First-principles data

r2SCAN predicts that BaMg3In9 [C2/m, no. 12] has a mean Bader charge (Ba) of 1.21 e, a mean Bader charge (Mg) of 1.42 e and a mean Bader charge (In) of -0.61 e.
r2SCAN gives BaS3O9 [P2_1, no. 4] a mean Bader charge (Ba) of 1.78 e, a mean Bader charge (S) of 3.50 e and a mean Bader charge (O) of -1.36 e.